| Formula | Symmetry | Case | Theory | Calculated electronic band gap [eV] | expt. |
|---|---|---|---|---|---|
| Ga₃CsTe₈Cl₁₂ | P1 | - | DD-r²SCANH with spin-orbit coupling | 1.8 | - |
| MoO₂ | P2₁/c | - | r²SCAN+rVV10 | 0.1 | - |
| Al₄Be₄C₅ | P3̄m1 | - | r²SCAN | 1.4 | - |
| AlB₂P₃ | Imm2 | - | HSE | 1.2 | - |
| cubic boracite Mg₃B₇O₁₃Cl | - | - | r²SCAN | 6.9 | - |
| Ge₂SiP₄ | Pnma | - | r²SCAN+rVV10 | 0.9 | - |
| BPO4 | C2221 | - | r²SCAN0 | 10.3 | - |
| Si₂B₂O₇ | C2/m | - | r²SCAN | 5.8 | - |
| Nb8C | P-1 | - | r²SCAN | 0.0 | - |
| HfNb2C3 | C2/m | no spin | r²SCAN | 0.0 | - |
| ordered Cd₀.₄Zn₀.₆O | Cmc2₁ | - | r²SCAN | 0.3 | Cd0.4Zn0.6O (alloy, wurtzite, P63mc): optical gap = 2.95 eV (direct, electrodeposited polycrystalline film, optical transmission) |
| TaCeN₃ | Pnma | - | B3LYP | 1.6 | - |
| Nb₂SnO₅ | P2/c | - | r²SCAN+rVV10 | 0.0 | - |
| Li₃B₄O₆N | Cc | - | HSE | 9.5 | - |
| V₂Fe₃O₈ | Cmc2₁ | - | HSE | 2.0 | - |
| CuTiO2 | C2/m | - | r²SCAN+U | 1.2 | - |
| PbCdSr₂ | Fm3̄m | - | r²SCAN | 0.0 | - |
| VAgCaO₄ | P1̄ | non-spin-polarized | r²SCAN+U | 2.1 | - |
| Al₂C | P6₃/mmc | non-spin-polarized | r²SCAN | 0.1 | - |
| TlInO2(OH)2 | Pm | - | HSE | 2.2 | - |
| Pd₆Ni₂Sb | Immm | - | r²SCAN | 0.0 | - |
| Re₂FeN₃ | P4/mmm | - | r²SCAN | 0.0 | - |
| Sr₂TeO₅ | C2/m | non-spin-polarized | r²SCAN | 2.8 | - |
| ScZr8Co9Ni3Sn9 | P31m | - | GGA-PBEsol | 0.0 | - |
| MoRb₄S₅ | P2₁ | - | HSE | 1.0 | - |
| natisite-type VLi₂SiO₅ | - | - | r²SCAN+U | 2.3 | - |
| Pd₅Te₄ | P2₁/c | - | r²SCAN+rVV10 | 0.0 | - |
| Ni₇Te₆O₁₈Cl₂ | R3̄ | - | r²SCAN+U | 3.4 | - |
| chalcopyrite-type CuPN₂ | - | - | HSE | 3.3 | - |
| ordered In₀.₅Al₀.₅As | Pna2₁ | - | G0W0 with spin-orbit coupling | 1.8 | - |
| Cr₂MnS₄ | C2/m | - | HSE | 1.9 | - |
| Pb₂SbF | R3̄m | - | HSE | 0.0 | - |